DFT results

## orthorhombic NaMnPbO₄ [No. 63]
r²SCAN results
total magnetic moment per atom: 0.3 μB/atom